Calculated properties

At the MACE-MPA-0 (machine-learned potential) level, N8Nb5Ta3 (space group P3m1) (-0.8% (0001) biaxial strain) shows an energy relative to the unstrained cell of 3.473 meV/atom and a mean in-plane stress, positive in tension of -6.422 GPa.
At the DFT (r2SCAN) level, C2NbTa (space group P4/mmm) (same cell size and shape as TaNbN2) shows a mean Fermi velocity of 9.235 10⁵ m/s.
At the DFT-PBEsol level, WTa2 (space group P-3m1) (on the lattice of WMo2) shows a mean distance to the nearest neighbour of 2.671 Å and a mean distance from the Ta site to its 12 nearest neighbours of 2.841 Å.
According to DFT-PBEsol, Al2GaP3 (space group I-4m2) (same cell size and shape as GaAl2As3) has a hole mass (harmonic mean over directions) of 0.251 m_e, a shear modulus (Hill average) of 44.20 GPa, a Young's modulus (Hill average) of 102.5 GPa, an elastic constant C11 of 115.0 GPa and an elastic constant C12 of 7.60 GPa.
At the DFT-PBE level, HgMg2S3 (space group P63mc) shows an electron effective mass of 0.17 m_e.
According to DFT-PBEsol, Li2PdIn (space group F-43m) (+2% uniaxial strain along [111]) has a density of states at the Fermi level of 0.386 states/eV per atom and a mean Fermi velocity of 8.617 10⁵ m/s.
According to PBE0@PBE, N8Si3Zr3 (space group R3) (+1% strain along the [0001] axis, no transverse cell relaxation) has a calculated smallest direct gap of 4.457 eV.
According to EAM (force field), Co5Pd (space group P-3m1) (ε_[1-100] = -1.6%, uniaxial) has an energy relative to the unstrained cell of 1.404 meV/atom and a uniaxial stress, positive in tension of -2.342 GPa.
At the PET-OMat-S (machine-learned potential) level, Ir3Mn4RhSi4 (space group Pm) (ε_[010] = -2.4%, uniaxial) shows an energy relative to the unstrained cell of 4.674 meV/atom and a uniaxial stress, positive in tension of -4.236 GPa.
At the PET-MAD-S 1.6 (machine-learned potential) level, HfRu2N3 (space group P-3m1) shows a shear modulus (Hill average) of 133.7 GPa, a Young's modulus (Hill average) of 347.3 GPa, an elastic constant C11 of 509.4 GPa, an elastic constant C12 of 296.8 GPa, an elastic constant C13 of 140.0 GPa and an elastic constant C33 of 454.0 GPa.
According to PET-OMat-S (machine-learned potential), Cl3Cs2GeI3 (space group R3m) has a formation energy of -1.25 eV/atom.
According to DFT (LDA), a sheet of HfMoSe4 has a calculated band gap of 0.00 eV.
At the DFT (LDA) level, C14 Fe2Ta shows a density of states within about 0.4 eV of the Fermi level of 1.548 states/eV per atom and a largest spin moment on one atom of 0.000 μB.
At the DFT-PBE level, Pb2HfTiO6 (space group I4/m) (remark: doubtful) shows an electron effective mass of 0.90 m_e.
According to DFT-PBE, Li3SeS2 (space group P4/mmm) has a density of states within about 0.2 eV of the Fermi level of 0.311 states/eV per atom.
At the DFT (LDA) level, AsAlN2 (space group P3m1) shows a volume of 13.3 Å³/atom.
At the rev-vdW-DF2 level, MoTe4W (space group P-6m2) (P = 4 GPa) shows a volume of 23.7 Å³/atom.
According to DFT (r2SCAN), perovskite AlCTi3 has a lowest optical phonon at the zone centre (negative if imaginary) of 220.0 cm⁻¹.
According to PET-OMAD-S (machine-learned potential), W2MoSi6 (space group C222) (+1.2% biaxial strain in the (100) plane) has a lowest optical phonon at the zone centre (negative if imaginary) of 138.7 cm⁻¹.
At the DFT-PBE level, Ge2Ni3PdSi2 (space group Pm) (-3% strain along the [100] axis, no transverse cell relaxation) shows a density of states within about 0.2 eV of the Fermi level of 0.304 states/eV per atom, an energy relative to the unstrained cell of 10.20 meV/atom and a uniaxial stress, positive in tension of -7.926 GPa.
According to PET-OMat-S (machine-learned potential), Ce3Cl3O6Ta (space group P63/m) (under biaxial strain of +2.4% in the (0001) plane, other dimensions fixed) has an energy relative to the unstrained cell of 7.274 meV/atom and a mean in-plane stress, positive in tension of 2.467 GPa.
At the DFT (r2SCAN) level, O4TiV (space group I-4m2) (remark: doubtful: it includes the strain energy of another functional's geometry) shows a formation energy of -2.96 eV/atom.
According to GFN1-xTB (tight binding), rock-salt SiC (space group Fm-3m) (+2.4% uniaxial strain along [111]) has a calculated band gap of 2.75 eV. Experiment gives unstrained SiC (6H, P63mc) a band gap of 2.9 eV.
At the PET-OMAD-S (machine-learned potential) level, Ca2Mg3Si (space group R-3m) (remark: without LO-TO splitting) shows a highest zone-center phonon of 324 cm-1.